1. Na2TlYCl6 in R-3: r2SCAN+rVV10 EFG V_zz (Y) -1.99 ×10²¹ V/m², η_Q(Y) 0.00, EFG V_zz (Cl) 3.94 ×10²¹ V/m², η_Q(Cl) 0.32, magnitude of e²qQ/h at the Cl site 7.78 MHz, highest NQR transition frequency for Cl 3.96 MHz
2. Mn2KCsCl6 in C2/c, No. 15: r2SCAN+U+rVV10 EFG V_zz (Cs) 4.35 ×10²¹ V/m², η_Q(Cs) 0.12, magnitude of e²qQ/h at the Cs site 0.360 MHz, highest NQR transition frequency for Cs 0.077 MHz, EFG V_zz (K) -0.72 ×10²¹ V/m², η_Q(K) 0.00
3. BaPb2C2O6F2 in R-3m, No. 166: r2SCAN+rVV10 EFG V_zz (F) 5.58 ×10²¹ V/m², η_Q(F) 0.00
4. Ni2PdP in Cmcm: r²SCAN EFG V_zz (Ni) -3.00 ×10²¹ V/m², η_Q(Ni) 0.10, magnitude of e²qQ/h at the Ni site 11.7 MHz, highest NQR transition frequency for Ni 5.88 MHz, EFG V_zz (P) -2.19 ×10²¹ V/m², η_Q(P) 0.91